Computed values

We ran PBE on CdZn$_{3}$S$_{2}$Te$_{2}$ in P$\bar{4}$m2, No. 115 (-0.8% biaxial strain in the (001) plane) and found that its electron effective mass is 0.09 m0. We ran PBE+U on TiWO$_{5}$ in Pmc2$_{1}$, No. 26 and found that its electron effective mass is 0.91 m0. When NaCrO$_{2}$ in C2/m, No. 12 is calculated with r2SCAN, the electron effective mass is 1.17 m0. When NaLaHf$_{2}$O$_{6}$ in I$\bar{4}$2m, No. 121 (+1% biaxial strain in the (110) plane) is calculated with r2SCAN, the electron effective mass is 1.34 m0. We ran PBEsol on La$_{4}$LuSc$_{3}$O$_{12}$ in P$\bar{1}$, No. 2 (+1.5% shear strain between [010] and [100]) and found that its electron effective mass is 1.36 m0. We ran PBE on Ag6STeI2 in C2 (-2.25% uniaxial strain along [001]) and found that its electron effective mass is 0.09 m0. We ran PBE on Rb2NiF6 in Fm-3m and found that its electron effective mass is 3.69 m0. When InAlN$_{2}$ in P3m1, No. 156 is calculated with LDA, the electron effective mass is 0.16 m0. We ran PBE on YNbO$_{4}$ in P2$_{1}$/c, No. 14 (remark: doubtful) and found that its electron effective mass is 0.70 m0. We ran TPSS on SnSi4C5 in R3m (remark: doubtful: the gap is so narrow that the bands may be inverted) and found that its electron effective mass is 0.29 m0. We ran PBEsol on InAlO$_{3}$ in C2/m, No. 12 (+4.5% uniaxial strain along [001], other dimensions held) and found that its electron effective mass is 0.27 m0. When GeSi$_{3}$C$_{4}$ in P3m1, No. 156 (+1.5% uniaxial strain along [0001]) is calculated with GLLB-SC, the electron effective mass is 0.37 m0. When SnGeSeTe in Pmn2$_{1}$, No. 31 is calculated with rev-vdW-DF2 (remark: doubtful: the gap is so narrow that the bands may be inverted), the electron effective mass is 0.24 m0. When Sr$_{2}$GeTe$_{3}$ in P$\bar{3}$m1, No. 164 is calculated with PBEsol, the electron effective mass is 0.20 m0. When Sr3HfZr2O9 in P4/mmm (-1% uniaxial strain along [001]) is calculated with r2SCAN, the electron effective mass is 0.52 m0. We ran GLLB-SC on Mg$_{2}$ZnO$_{3}$ in Immm, No. 71 and found that its electron effective mass is 0.37 m0. When Mg$_{2}$PBr in P3m1, No. 156 is calculated with LDA, the electron effective mass is 0.19 m0. When La$_{2}$CrO$_{6}$ in I$\bar{4}$2m, No. 121 is calculated with PBEsol (remark: doubtful), the electron effective mass is 1.48 m0. We ran PBEsol on Ga$_{2}$AlAs$_{3}$ in P3m1, No. 156 (-1.5% biaxial strain in the (0001) plane) and found that its electron effective mass is 0.06 m0. When HfGeSi$_{2}$O$_{8}$ in P3m1, No. 156 (at 3 GPa) is calculated with PBE, the electron effective mass is 0.64 m0. When ScAlO$_{3}$ in Cm, No. 8 (-2.4% uniaxial strain along [001]) is calculated with PBEsol, the electron effective mass is 0.69 m0. We ran PBE on InSc$_{5}$N$_{6}$ in P$\bar{3}$m1, No. 164 and found that its electron effective mass is 0.34 m0. We ran PBEsol on Ge$_{3}$Sn$_{3}$N$_{8}$ in P$\bar{6}$, No. 174 and found that its electron effective mass is 0.15 m0. We ran r²SCAN+rVV10 on Hf$_{3}$ZrS$_{8}$ in P$\bar{3}$m1, No. 164 (on the lattice of Hf3TiS8) and found that its electron effective mass is 0.62 m0.